## Pt(111) (clean surface), H2 adsorbed on a full inhibitor layer of acetic acid (bound by AcOH → C2H3O2* + ½ H2; 7.2 per nm²), 1.67 nm² supercell, gas pressure 10 Pa
transition-state theory on rev-vdW-DF2//r²SCAN+rVV10 results
remark: r2SCAN+rVV10 missed its lab check on layers' densities and losses; a bond of the adsorbed molecule is much longer than in the gas
log10 of the equilibrium fractional coverage by the intact molecule at 250 °C, ignoring reactions: -11.6